trigonal hafnium niobium chromium nitride HfNbCrN3(11-20) (space group P3m1) (4.8 Å thick film) was studied in MACE-MPA-0 (machine-learned potential), where its surface energy γ equals 2.2 J m⁻².